The (010) surface of Cd3S2Te [Imm2] (12.8 Å film) was studied in HSE, where its electron affinity equals 4.0 eV.

Within WC, an AlGa2AsSe3(010) slab [Cm] (5.8 Å thick layer) (remark: doubtful: the cell's symmetry or starting geometry may have kept it from a lower structure) is found to have an electron affinity of 4.5 eV.

The (110) surface of MoGeO4 [I41md] (6.8 Å film) was studied in LDA, where its electron affinity equals 5.2 eV.

Within GGA-PBEsol, a two-dimensional (2D) nanosheet of hafnium tin platinum selenide Hf2Sn2PtSe10 is found to have an electron affinity of 4.8 eV.

Within r²SCAN, the (110) facet of indium tin sulfide In2SnS [I-42d] (6.6 Å thick layer) is found to have an electron affinity of 4.1 eV.

The (110) facet of indium titanium oxide In2Ti2O7 [C2/m] (15.6 Å thick layer) was studied in GGA-PBEsol, where its electron affinity equals 4.3 eV.

Within HSE, the (0001) surface of Mg3V2O8 [R-3m] (4.6 Å film) is found to have an electron affinity of 2.9 eV.

Within r²SCAN, a CuScSrSeTe2(110) slab [Cmcm] (11.9 Å thick layer) is found to have an electron affinity of 3.8 eV.

a HfTlSe2Cl(100) slab [P21/m] (8.2 Å thick layer) was studied in r²SCAN, where its electron affinity equals 3.8 eV.

Within HSE, an orthorhombic FeYO3(100) slab (8.3 Å thick layer) (remark: doubtful: the run may have ended in a false, metastable or unconverged electronic or spin state) is found to have an electron affinity of 3.6 eV.

Within mBEEF, an Al3InAs3Sb(010) slab [Cm] (10.4 Å thick layer) is found to have an electron affinity of 4.4 eV.

a Mg2SeTe(110) slab [P4/mmm] (17.1 Å thick layer) was studied in r²SCAN, where its electron affinity equals 3.8 eV.

Within HSE, a VY2AsO8(100) slab [I-4m2] (7.1 Å thick layer) is found to have an electron affinity of 3.4 eV.

Within GGA-PBEsol, the (110) surface of KAg3Te2 [C2/m] (8.6 Å film) is found to have an electron affinity of 3.1 eV.

The (11-20) surface of Cd4S3Te [R3m] (6.3 Å film) was studied in HISS+SOC, where its electron affinity equals 3.6 eV.

a BiSrO2Br(110) slab [P21/m] (10.8 Å thick layer) was studied in LDA, where its electron affinity equals 3.1 eV.